First-principles data

r²SCAN on HSE06 geometries predicts that a S-for-O substitution (SO) in monoclinic hafnia (P2₁/c) (charge -1, spin 1/2, on the O site with 3 Hf at a mean 2.08 Å, about C1 symmetry, nucleus: Hf with 6 O at 2.14 to 2.26 Å and 1 S at 2.39 Å, with the most spin) (remark: hardly checked against measurements for such a metal; the orbital term is left out, and may be large; the isotropic part lacks core polarization) has an isotropic ¹⁷⁷Hf hyperfine coupling a of -26.5 MHz and an axial ¹⁷⁷Hf hyperfine coupling b (A∥ = a + 2b) of 4.44 MHz.